{"formula": "CH3CH(ads) → CH3C(ads) + H(ads) on HfSi(210) (Si termination, b < c < a setting)", "xc": "harmonic transition-state theory on optB88-vdW//rev-vdW-DF2", "remark": "the same calculation in rev-vdW-DF2 missed its lab check on barriers", "log10 of the forward rate constant in s⁻¹ at 200 °C": 3.0, "log10 of the forward rate constant in s⁻¹ at 300 °C": 4.8, "log10 of the forward rate constant in s⁻¹ at 400 °C": 6.0, "log10 of the reverse rate coefficient in s⁻¹ per surface site at 300 °C, for unit coverages of the reacting species": 7.0}
{"formula": "reaction Co(acac)2* → Co(acac)* + acac* on Al/Co-terminated CoAl(110) precovered with 5.0 CH3 per nm²", "case": "1.6 nm² cell, acac: acetylacetonate", "xc": "harmonic transition-state theory on rev-vdW-DF2", "remark": "this method missed its lab check on clean surfaces' barriers; the layer rearranges into a higher form than its reference, and a lower one may exist; getting through the layer probably has a higher barrier; only an estimate, as no saddle converged; may be too fast, as any rise to the separated fragments isn't counted", "log10 of the forward rate constant in s⁻¹ at 200 °C": 7.8, "log10 of the forward rate constant in s⁻¹ at 300 °C": 8.5, "log10 of the forward rate constant in s⁻¹ at 400 °C": 9.0, "log10 of the probability of reaction per impinging gas molecule at 300 °C, provided the layer does not block it": -1.5}
{"formula": "the reaction SiCl2I2* → SiClI2* + Cl* on Si-terminated PtSi(011) (axes b < a < c)", "xc": "harmonic transition-state theory on optB88-vdW//rev-vdW-DF2", "remark": "the same calculation in rev-vdW-DF2 missed its lab check on barriers; a pose with a barely broken bond is lower; further bonds break past the saddle", "log10 of the forward rate constant in s⁻¹ at 200 °C": 9.6, "log10 of the forward rate constant in s⁻¹ at 300 °C": 10.2, "log10 of the forward rate constant in s⁻¹ at 400 °C": 10.7}
{"formula": "decomposition of adsorbed BC to B and C adatoms on the Ru(0001) facet", "xc": "harmonic transition-state theory on rev-vdW-DF2", "remark": "this method missed its lab check on barriers", "log10 of the forward rate constant in s⁻¹ at 200 °C": 3.5, "log10 of the forward rate constant in s⁻¹ at 300 °C": 5.2, "log10 of the forward rate constant in s⁻¹ at 400 °C": 6.4, "log10 of the reverse rate coefficient in s⁻¹ per surface site at 300 °C, for unit coverages of the reacting species": 3.8}
{"formula": "loss of one H atom from adsorbed CH3NHCH2CH2N(CH3)CH3 to the Ni/Si-terminated NiSi(111) surface, leaving CH3N(CH3)CH2CH2NCH3* and H*", "xc": "harmonic transition-state theory on r2SCAN+rVV10//rev-vdW-DF2", "remark": "the same calculation in rev-vdW-DF2 missed its lab check on barriers", "log10 of the forward rate constant in s⁻¹ at 200 °C": 7.3, "log10 of the forward rate constant in s⁻¹ at 300 °C": 8.4, "log10 of the forward rate constant in s⁻¹ at 400 °C": 9.2, "log10 of the reverse rate coefficient in s⁻¹ per surface site at 300 °C, for unit coverages of the reacting species": 0.4, "log10 of the reaction probability per gas-surface collision at 300 °C": 0.0}
{"formula": "loss of one H atom from adsorbed CH3CC to the Al/Rh-terminated RhAl(110) surface, leaving CH2CC* and H*", "xc": "harmonic transition-state theory on rev-vdW-DF2", "remark": "this method missed its lab check on barriers", "log10 of the forward rate constant in s⁻¹ at 200 °C": 1.8, "log10 of the forward rate constant in s⁻¹ at 300 °C": 3.7, "log10 of the forward rate constant in s⁻¹ at 400 °C": 5.1, "log10 of the reverse rate coefficient in s⁻¹ per surface site at 300 °C, for unit coverages of the reacting species": 6.9}
{"formula": "reaction Ir(Me-amd)* → Ir* + Me-amd* on Si-terminated IrSi(011) (axes b < a < c)", "case": "Me-amd: N,N'-dimethylacetamidinate", "xc": "harmonic transition-state theory on optB88-vdW//rev-vdW-DF2", "remark": "the same calculation in rev-vdW-DF2 missed its lab check on barriers", "log10 of the forward rate constant in s⁻¹ at 200 °C": 3.9, "log10 of the forward rate constant in s⁻¹ at 300 °C": 5.4, "log10 of the forward rate constant in s⁻¹ at 400 °C": 6.4, "log10 of the reverse rate coefficient in s⁻¹ per surface site at 300 °C, for unit coverages of the reacting species": 8.0}
{"formula": "AlH(CH3)2Cl* + TiCl3* → Al(CH3)2Cl* + TiHCl3* on Al3Ti(110) (Al termination)", "xc": "harmonic transition-state theory on rev-vdW-DF2", "remark": "this method missed its lab check on barriers; further bonds break past the saddle", "log10 of the forward rate coefficient in s⁻¹ per surface site at 200 °C, for unit coverages of the reactants": 6.1, "log10 of the forward rate coefficient in s⁻¹ per surface site at 300 °C, for unit coverages of the reactants": 7.3, "log10 of the forward rate coefficient in s⁻¹ per surface site at 400 °C, for unit coverages of the reactants": 8.2}
{"formula": "the reaction ZnCl* + H* → Zn* + HCl* on Rh(111)", "xc": "harmonic transition-state theory on r2SCAN+rVV10//rev-vdW-DF2", "remark": "the same calculation in rev-vdW-DF2 missed its lab check on barriers; no saddle, and the path may rise further; the slab's lower magnetic state isn't used", "log10 of the forward rate coefficient in s⁻¹ per surface site at 200 °C, for unit coverages of the reactants": -2.4, "log10 of the forward rate coefficient in s⁻¹ per surface site at 300 °C, for unit coverages of the reactants": 0.4, "log10 of the forward rate coefficient in s⁻¹ per surface site at 400 °C, for unit coverages of the reactants": 2.4, "log10 of the reverse rate coefficient in s⁻¹ per surface site at 300 °C, for unit coverages of the reacting species": 12.7}
{"formula": "transfer of SiCl from adsorbed cyclo[C(CH2CH3)(SiCl)CHCHCHCH] to the Ni-terminated δ-Ni2Si(100) surface (axes b < a < c) to leave adsorbed ethylcyclopentadienyl", "xc": "harmonic transition-state theory on optB88-vdW//rev-vdW-DF2", "remark": "the same calculation in rev-vdW-DF2 missed its lab check on barriers; a lower path, on which other bonds change too, may exist", "log10 of the forward rate constant in s⁻¹ at 200 °C": 3.2, "log10 of the forward rate constant in s⁻¹ at 300 °C": 4.9, "log10 of the forward rate constant in s⁻¹ at 400 °C": 6.2, "log10 of the reverse rate coefficient in s⁻¹ per surface site at 300 °C, for unit coverages of the reacting species": 1.4}
{"formula": "reaction Mo((CH3)3CN)2(N(CH3)2)2* → Mo(CH3C(CH2)(CH3)N)((CH3)3CN)(N(CH3)2)2* + H* on Mo/N-terminated β-Mo2N(001)", "xc": "harmonic transition-state theory on rev-vdW-DF2", "remark": "this method missed its lab check on barriers; the program warned about an electronic state", "log10 of the forward rate constant in s⁻¹ at 200 °C": 5.7, "log10 of the forward rate constant in s⁻¹ at 300 °C": 6.8, "log10 of the forward rate constant in s⁻¹ at 400 °C": 7.6, "log10 of the reverse rate coefficient in s⁻¹ per surface site at 300 °C, for unit coverages of the reacting species": 4.1, "log10 of the reaction probability per gas-surface collision at 300 °C": 0.0}
{"formula": "Br loss from SiH2Br* to give SiH2* and Br* on Si-terminated C49-TiSi2(021) (a axis shortest, b axis longest)", "xc": "harmonic transition-state theory on RPBE//rev-vdW-DF2", "log10 of the forward rate constant in s⁻¹ at 200 °C": 6.4, "log10 of the forward rate constant in s⁻¹ at 300 °C": 7.5, "log10 of the forward rate constant in s⁻¹ at 400 °C": 8.3, "log10 of the reverse rate coefficient in s⁻¹ per surface site at 300 °C, for unit coverages of the reacting species": 5.9}
{"formula": "the reaction SiI4* → SiI3* + I* on Co/Si-terminated CoSi(100)", "xc": "harmonic transition-state theory on rev-vdW-DF2", "remark": "this method missed its lab check on barriers; an adsorbate has partly split; further bonds break past the saddle", "log10 of the forward rate constant in s⁻¹ at 200 °C": 12.4, "log10 of the forward rate constant in s⁻¹ at 300 °C": 12.5, "log10 of the forward rate constant in s⁻¹ at 400 °C": 12.5}
{"formula": "CC(O)CHCO(a) → CHC(C)O(a) + CO(a) on the molybdenum (111) surface", "xc": "harmonic transition-state theory on rev-vdW-DF2", "remark": "this method missed its lab check on barriers", "log10 of the forward rate constant in s⁻¹ at 200 °C": 5.5, "log10 of the forward rate constant in s⁻¹ at 300 °C": 6.8, "log10 of the forward rate constant in s⁻¹ at 400 °C": 7.8, "log10 of the reverse rate coefficient in s⁻¹ per surface site at 300 °C, for unit coverages of the reacting species": 4.6}
{"formula": "the reaction C2H6* → C2H5* + H* on Cu(111)", "xc": "harmonic transition-state theory on r2SCAN+rVV10//rev-vdW-DF2", "remark": "the same calculation in rev-vdW-DF2 missed its lab check on barriers", "log10 of the forward rate constant in s⁻¹ at 200 °C": -1.8, "log10 of the forward rate constant in s⁻¹ at 300 °C": 0.4, "log10 of the forward rate constant in s⁻¹ at 400 °C": 2.0, "log10 of the reverse rate coefficient in s⁻¹ per surface site at 300 °C, for unit coverages of the reacting species": 7.0, "log10 of the reaction probability per gas-surface collision at 300 °C": -10.9}
{"formula": "loss of one H atom from adsorbed CH3C(CH3)CH3 to the N/Ti-terminated TiN(100) surface, leaving CH3C(CH2)CH3* and H*", "xc": "harmonic transition-state theory on r2SCAN+rVV10//rev-vdW-DF2", "remark": "the same calculation in rev-vdW-DF2 missed its lab check on barriers; a much lower path may exist", "log10 of the forward rate constant in s⁻¹ at 200 °C": -0.9, "log10 of the forward rate constant in s⁻¹ at 300 °C": 1.8, "log10 of the forward rate constant in s⁻¹ at 400 °C": 3.7, "log10 of the reverse rate coefficient in s⁻¹ per surface site at 300 °C, for unit coverages of the reacting species": 5.3}
{"formula": "surface reaction Al(N(CH3)2)(acac)(ads) → Al(N(CH3)2)(ads) + acac(ads) on Al3Sc(111) with Al/Sc termination", "case": "acac: acetylacetonate", "xc": "harmonic transition-state theory on optB88-vdW//rev-vdW-DF2", "remark": "the same calculation in rev-vdW-DF2 missed its lab check on barriers; DFT didn't follow the whole path", "log10 of the forward rate constant in s⁻¹ at 200 °C": 3.7, "log10 of the forward rate constant in s⁻¹ at 300 °C": 5.4, "log10 of the forward rate constant in s⁻¹ at 400 °C": 6.6, "log10 of the reverse rate coefficient in s⁻¹ per surface site at 300 °C, for unit coverages of the reacting species": 7.8}
{"formula": "AlBrI* ⟶ AlBr* + I* at the Al-terminated (110) facet of γ-phase TiAl", "xc": "harmonic transition-state theory on optB88-vdW//rev-vdW-DF2", "remark": "the same calculation in rev-vdW-DF2 missed its lab check on barriers", "log10 of the forward rate constant in s⁻¹ at 200 °C": 10.2, "log10 of the forward rate constant in s⁻¹ at 300 °C": 10.6, "log10 of the forward rate constant in s⁻¹ at 400 °C": 10.9, "log10 of the reverse rate coefficient in s⁻¹ per surface site at 300 °C, for unit coverages of the reacting species": 11.8}
{"formula": "CH3CH2C(O)CHCCHCH* + O* → CH3CH2C(O)CHCCHC* + OH* on Ir(211)", "xc": "harmonic transition-state theory on rev-vdW-DF2", "remark": "this method missed its lab check on barriers", "log10 of the forward rate coefficient in s⁻¹ per surface site at 200 °C, for unit coverages of the reactants": -3.5, "log10 of the forward rate coefficient in s⁻¹ per surface site at 300 °C, for unit coverages of the reactants": -0.6, "log10 of the forward rate coefficient in s⁻¹ per surface site at 400 °C, for unit coverages of the reactants": 1.4, "log10 of the reverse rate coefficient in s⁻¹ per surface site at 300 °C, for unit coverages of the reacting species": -0.5}
{"formula": "loss of one H atom from adsorbed NH3 to the Ni(111) surface, leaving NH2* and H*", "xc": "harmonic transition-state theory on rev-vdW-DF2", "remark": "this method missed its lab check on barriers", "log10 of the forward rate constant in s⁻¹ at 200 °C": 0.5, "log10 of the forward rate constant in s⁻¹ at 300 °C": 2.5, "log10 of the forward rate constant in s⁻¹ at 400 °C": 4.0, "log10 of the reverse rate coefficient in s⁻¹ per surface site at 300 °C, for unit coverages of the reacting species": 2.7, "log10 of the reaction probability per gas-surface collision at 300 °C": -4.8}
{"formula": "reaction Cu(P(CH3)3)(Cp)* → Cu(P(CH3)3)* + (Cp)* on Al-terminated θ-CuAl2(001)", "xc": "harmonic transition-state theory on RPBE//rev-vdW-DF2", "remark": "the saddle has no imaginary mode on a rigid slab", "log10 of the forward rate constant in s⁻¹ at 200 °C": 12.4, "log10 of the forward rate constant in s⁻¹ at 300 °C": 12.4, "log10 of the forward rate constant in s⁻¹ at 400 °C": 12.4, "log10 of the reverse rate coefficient in s⁻¹ per surface site at 300 °C, for unit coverages of the reacting species": 3.3, "log10 of the reaction probability per gas-surface collision at 300 °C": -1.9}
{"formula": "reaction cyclo[C(CH2CH3)CH2CH2CHCH]* → EtCpH* + H* on Co(0001)", "case": "EtCpH: 1-ethylcyclopentadiene", "xc": "harmonic transition-state theory on rev-vdW-DF2", "remark": "this method missed its lab check on barriers", "log10 of the forward rate constant in s⁻¹ at 200 °C": 11.2, "log10 of the forward rate constant in s⁻¹ at 300 °C": 11.5, "log10 of the forward rate constant in s⁻¹ at 400 °C": 11.8, "log10 of the reverse rate coefficient in s⁻¹ per surface site at 300 °C, for unit coverages of the reacting species": 7.5}
{"formula": "decomposition of adsorbed CH2CHCH2 to adsorbed CH2CHCH and adsorbed H on silicon-terminated CoSi2(111) with 16.1 preadsorbed silicon atoms per square nanometer", "case": "slab area 1.12 × 10⁻¹⁴ cm² per cell", "xc": "harmonic transition-state theory on optB88-vdW//rev-vdW-DF2", "remark": "the same calculation in rev-vdW-DF2 missed its lab check on clean surfaces' barriers", "log10 of the forward rate constant in s⁻¹ at 200 °C": -0.1, "log10 of the forward rate constant in s⁻¹ at 300 °C": 2.4, "log10 of the forward rate constant in s⁻¹ at 400 °C": 4.2, "log10 of the reverse rate coefficient in s⁻¹ per surface site at 300 °C, for unit coverages of the reacting species": 1.2}
{"formula": "the reaction SiClI3* → SiClI2* + I* on Si-terminated TiSi(210) (axes b < c < a)", "xc": "harmonic transition-state theory on optB88-vdW//rev-vdW-DF2", "remark": "the same calculation in rev-vdW-DF2 missed its lab check on barriers; an adsorbate has partly split; it probably has a faster way to split", "log10 of the forward rate constant in s⁻¹ at 200 °C": 10.1, "log10 of the forward rate constant in s⁻¹ at 300 °C": 10.4, "log10 of the forward rate constant in s⁻¹ at 400 °C": 10.7}